{"formula": "HfSnS2Se2", "sg": "P2/m", "case": "+1.5% biaxial strain in the (100) plane", "xc": "PET-OMat-S+D3(BJ) (machine-learned potential)", "energy relative to the unstrained cell [meV/atom]": 4.268, "mean in-plane stress, positive in tension [GPa]": 1.817}
{"formula": "tetragonal MoNi", "sg": "P4/mmm", "xc": "WC", "resistivity times mean free path, ρλ (in the basal plane) [10⁻¹⁶ Ω m²]": 4.923, "resistivity times mean free path, ρλ (along c) [10⁻¹⁶ Ω m²]": 7.533}
{"formula": "CsBaMnO3", "sg": "Cmce", "xc": "DFT-r2SCAN", "net magnetic moment [μB/atom]": 0.67}
{"formula": "tetragonal Hf5Te4", "sg": "I4/m", "xc": "DFT-r2SCAN", "volume [Å³/atom]": 24.1}
{"formula": "tetragonal Mn3FeNi12", "sg": "P4/mmm", "case": "+4.5% biaxial (001) strain at constant perpendicular cell length", "xc": "DFT (LDA)", "density of states within about 0.4 eV of the Fermi level [states/eV per atom]": 1.083, "spin polarisation near the Fermi level [%]": 0.97, "largest spin moment on one atom [μB]": 3.071, "energy relative to the unstrained cell [meV/atom]": 58.12, "mean in-plane stress, positive in tension [GPa]": 17.90}
{"formula": "orthorhombic ordered Sn0.5Ge0.5Se0.5Te0.5", "sg": "Amm2", "case": "ε_biax = -2.25% in the (001) plane", "xc": "DFT-PBE", "energy relative to the unstrained cell [meV/atom]": 12.13, "mean in-plane stress, positive in tension [GPa]": -3.156}
{"formula": "CuPt-ordered GaAs0.5Sb0.5", "sg": "R3m", "xc": "DFT-PBE", "volume [Å³/atom]": 26.9}
{"formula": "CuTiPSb", "sg": "P3m1", "case": "at 2 GPa", "xc": "DFT-PBEsol", "lattice constant a [Å]": 3.462, "lattice constant c [Å]": 6.420, "density [g/cm³]": 6.584, "mean distance to the nearest neighbour [Å]": 2.459, "mean distance from the Cu site to its 7 nearest neighbours [Å]": 2.537}